DFT results

r²SCAN predicts that an iron substitutional on nickel ($\mathrm{Fe_{Ni}}$) (12-fold site) in tetragonal ZrNi$_5$Si [#123] (1 in every 20 substituted) has a substitutional energy of 1.1 eV.
PBEsol predicts that an indium substitutional on niobium ($\mathrm{In_{Nb}}$) (site 1 of 2) in orthorhombic NbRh [#51] (1 in every 12 substituted) has a substitutional energy of 0.5 eV.
r²SCAN predicts that a 2D sheet of trigonal H$_2$Cd$_2$O$_3$ [#164] (number of layers: 1) has a valence band maximum below the vacuum level of 4.0 eV.
r²SCAN gives orthorhombic ordered SnS$_{1.5}$Te$_{0.5}$ [#26] a calculated bandgap energy of 0.0 eV.
PBEsol predicts that an orthorhombic MnFe$_5$Co$_2$(010) slab [#35] (9.9-Å-thick slab) (remark: doubtful) has an average nearest-neighbor distance of 2.382 angstrom, a film thickness (nucleus to nucleus) of 7.993 angstrom and a minimum atomic pair distance r$_{min}$ of 2.271 angstrom.
PBEsol predicts that P substituting for C in Hf3Zr2CN4 [I4mm] (1 in 5) has a N(E) within ~0.4 eV of E$_F$ of 0.275 states/eV per atom.
HSE06 gives a ruthenium substitutional on calcium ($\mathrm{Ru_{Ca}}$) in rock-salt calcium oxide (1 in every 16 substituted) a lattice constant a of 4.755 angstrom, a mean dopant-site bond length (CN = 6) of 2.299 angstrom and a change in average atomic volume of -2.684 %.
TM predicts that Ta3W3C2N4 [P3m1] has a N(E) within ~0.4 eV of E$_F$ of 0.178 states/eV per atom.